First-principles data

Q: What does r2SCAN give for CuAuO2 in C2/m?
A: The volume-normalised absorption cross-section of a small spherical particle in water over 400–700 nm is 21 μm²/μm³ and the volume-normalised absorption cross-section of a small spherical particle in water over 700–1350 nm is 6.4 μm²/μm³.

Q: What does r2SCAN give for Mg5Rh4Pt in P4/mmm?
A: The ε$_2$^inter(0.5 eV) is 80, the ε$_2$^inter(0.75 eV) is 31, the ε$_2$^inter(1 eV) is 22, the ε$_2$^inter(1.25 eV) is 14, the ε$_2$^inter(1.5 eV) is 12 and the ε$_2$^inter(2 eV) is 13.